r²SCAN+U run on (110)-oriented ZnMn₂(PO₄)₂·H₂O surface in P2₁/c finished: E_vac − E_VBM = 6.45 eV
r2SCAN meta-GGA run on (0001)-oriented BaCa₂As₂O₈ surface in R3̄ finished: E_vac − E_VBM = 5.99 eV
r2SCAN meta-GGA run on Sc2BC2F in Pnma, (110) surface finished: E_vac − E_VBM = 3.88 eV
r²SCAN+rVV10 run on (0001)-oriented Pb₂AsI surface in R3̄m finished: E_vac − E_VBM = 4.83 eV
r2SCAN meta-GGA run on CuAl2PN4 in Pnma, (210) surface finished: E_vac − E_VBM = 4.42 eV
r2SCAN meta-GGA run on (010)-oriented AgCs₅S₂ surface in P2₁/c finished: E_vac − E_VBM = 2.60 eV
r2SCAN meta-GGA run on (010)-oriented RbF surface in Cmcm finished: E_vac − E_VBM = 5.94 eV
r2SCAN meta-GGA run on (101̄4)-oriented calcite-type CoCO₃ surface finished: E_vac − E_VBM = 6.04 eV